At the DFT-r2SCAN level, the (110) PtPd$_{3}$P surface [C2/m, #12] (thickness t = 10.6 Å) shows a DOS near E$_{F}$ (about ±0.2 eV) of 0.490 states/eV per atom.
At the vdW-DF2 level, MgGa [P$\bar{6}$m2, #187] shows a DOS near E$_{F}$ (about ±0.2 eV) of 0.369 states/eV per atom and an average v$_{F}$ of 12.05 10⁵ m/s.
At the MGGAC level, the (001) MgPd$_{2}$ surface [Pnma, #62] (thickness t = 12.2 Å) (remark: doubtful) shows a DOS near E$_{F}$ (about ±0.2 eV) of 0.433 states/eV per atom.
At the DFT-PBEsol level, a (101) slab of La$_{3}$Ta$_{2}$N$_{6}$ (roughly 12 Å in thickness, outermost Ta sites occupied by Sb) shows a DOS near E$_{F}$ (about ±0.2 eV) of 0.321 states/eV per atom.
According to MGGAC, HfTiPdCu [P4mm, #99] has a DOS near E$_{F}$ (about ±0.2 eV) of 0.522 states/eV per atom.
According to DFT-r2SCAN, the (110) Au$_{2}$Al surface [Cmc2$_{1}$, #36] (thickness t = 9.6 Å) has a DOS near E$_{F}$ (about ±0.2 eV) of 0.257 states/eV per atom.
According to r2SCAN+rVV10, MgNi4Ga3 [R-3m] has a DOS near E$_{F}$ (about ±0.2 eV) of 0.422 states/eV per atom.
According to DFT-HSE06, the (110) Fe$_{5}$Pt$_{3}$PdNi surface [P4mm, #99] (thickness t = 7.5 Å) has a DOS near E$_{F}$ (about ±0.2 eV) of 0.325 states/eV per atom, a spin polarisation in the vicinity of the Fermi level of -23.04 % and a maximum local spin moment of 3.536 μB.
According to DFT-r2SCAN, the (110) surface of Pd2AuZn [Fm-3m] (6.6 Å film) has a DOS near E$_{F}$ (about ±0.2 eV) of 0.276 states/eV per atom.
According to DFT-PBEsol, the (100) TaNb$_{6}$Mo$_{2}$ surface [C2/m, #12] (thickness t = 19.5 Å) has a DOS near E$_{F}$ (about ±0.2 eV) of 1.065 states/eV per atom.
According to BEEF-vdW, the (001) SrCu$_{2}$In$_{5}$ surface [C2/m, #12] (thickness t = 4.0 Å) has a DOS near E$_{F}$ (about ±0.2 eV) of 0.900 states/eV per atom.
According to r2SCAN+rVV10, RuNi3Al4 [P4/mmm] has a DOS near E$_{F}$ (about ±0.2 eV) of 0.432 states/eV per atom.
At the r2SCAN+D3(BJ) level, the (110) surface of Ag7Al3 [Pmm2] (4.7 Å film) (remark: doubtful) shows a DOS near E$_{F}$ (about ±0.2 eV) of 0.304 states/eV per atom.
At the DFT-PBEsol level, the (10$\bar{1}$0) Mg$_{2}$MnNi$_{3}$ surface [P6$_{3}$/mmc, #194] (thickness t = 8.4 Å) shows a DOS near E$_{F}$ (about ±0.2 eV) of 0.713 states/eV per atom, a spin polarisation in the vicinity of the Fermi level of -4.77 % and a maximum local spin moment of 2.963 μB.
At the DFT (LDA) level, the (10$\bar{1}$0) Mg$_{3}$La$_{3}$Pt$_{2}$Pd surface [P$\bar{6}$2m, #189] (thickness t = 19.8 Å) shows a DOS near E$_{F}$ (about ±0.2 eV) of 0.823 states/eV per atom.
According to DFT (LDA), the (100) Pd$_{5}$Au$_{4}$Ag$_{2}$ surface [P$\bar{1}$, #2] (thickness t = 14.3 Å) has a DOS near E$_{F}$ (about ±0.2 eV) of 0.537 states/eV per atom.
According to DFT (LDA), the (001) ZrMnGe surface [I4/mmm, #139] (thickness t = 13.5 Å) has a DOS near E$_{F}$ (about ±0.2 eV) of 0.795 states/eV per atom, a spin polarisation in the vicinity of the Fermi level of -13.04 % and a maximum local spin moment of 2.741 μB.
At the DFT-PBEsol level, the (11$\bar{2}$0) YScPd$_{2}$Ga$_{2}$ surface [P$\bar{3}$m1, #164] (thickness t = 8.8 Å) shows a DOS near E$_{F}$ (about ±0.2 eV) of 0.842 states/eV per atom.
According to MS0, the (100) LaNbPO surface [P4/nmm, #129] (thickness t = 10.0 Å) has a DOS near E$_{F}$ (about ±0.2 eV) of 0.451 states/eV per atom.
According to DFT-HSE06, MgCdTe2 [C2/m] has a DOS near E$_{F}$ (about ±0.2 eV) of 0.100 states/eV per atom.
According to DFT (LDA), the (110) surface of AgCu5 [P4/mmm] (5.6 Å film) has a DOS near E$_{F}$ (about ±0.2 eV) of 0.382 states/eV per atom.
According to DFT-HSE06, the (110) Mg$_{3}$PtAu$_{2}$ surface [P4/mmm, #123] (thickness t = 6.7 Å) has a DOS near E$_{F}$ (about ±0.2 eV) of 0.286 states/eV per atom.
At the PBEsol+SOC level, the (0001) surface of Fe4CoAl2 [R-3m] (5.8 Å film) shows a DOS near E$_{F}$ (about ±0.2 eV) of 0.899 states/eV per atom, a maximum local spin moment of 2.591 μB and a largest single-atom μ$_{orb}$ (magnitude) of 0.053 μB.
At the DFT (LDA) level, CaCuIn [P$\bar{6}$2m, #189] shows a DOS near E$_{F}$ (about ±0.2 eV) of 0.551 states/eV per atom.
According to rVV10, a (100) slab of ruthenium diboride (roughly 10 Å in thickness, outermost Ru sites occupied by Ir) has a DOS near E$_{F}$ (about ±0.2 eV) of 0.270 states/eV per atom.
At the N12 level, a (101) slab of CaY$_{4}$Pt$_{5}$ (approximately 10 Å thick, {510} in cubic notation, with nickel replacing the outermost platinum) shows a DOS near E$_{F}$ (about ±0.2 eV) of 0.610 states/eV per atom.
According to WC, a (001) slab of MgZrSb (~7 Å thick, indexed on the ordered crystal's axes, outermost Mg replaced by Zn) has a DOS near E$_{F}$ (about ±0.2 eV) of 0.480 states/eV per atom.
At the DFT-HSE06 level, Ir$_{2}$Co [I4/mmm, #139] shows a DOS near E$_{F}$ (about ±0.2 eV) of 0.554 states/eV per atom, a spin polarisation in the vicinity of the Fermi level of 9.69 % and a maximum local spin moment of 2.220 μB.
According to DFT-HSE06, TiSiSb [P4/nmm] has a DOS near E$_{F}$ (about ±0.2 eV) of 0.369 states/eV per atom.
At the DFT-HSE06 level, the (100) Pt$_{7}$Sn$_{3}$ surface [C2/m, #12] (thickness t = 15.2 Å) shows a DOS near E$_{F}$ (about ±0.2 eV) of 0.243 states/eV per atom.
According to DFT-r2SCAN, NaMoF6 [Fm-3m] has a DOS near E$_{F}$ (about ±0.2 eV) of 0.974 states/eV per atom, a spin polarisation in the vicinity of the Fermi level of 100 % and a maximum local spin moment of 0.886 μB.
According to DFT-HSE06, the (110) Zr$_{4}$WZn$_{3}$ surface [P4/mmm, #123] (thickness t = 9.5 Å) has a DOS near E$_{F}$ (about ±0.2 eV) of 0.652 states/eV per atom.